DFT results

HISS gives an interstitial O atom close to the interface between SiO2 and 4H-SiC(11-20) (7.4 Å into the 4H-SiC from interface 2, bonded to 1 C + 2 Si at charge +2, bonded to 4 Si at charge -2) (remark: one site in one model; its depth differs with its charge; the same calculation in HSE06 missed its lab check) an E(0/-2) − E_V in terms of the 4H-SiC valence band edge of 2.96 eV.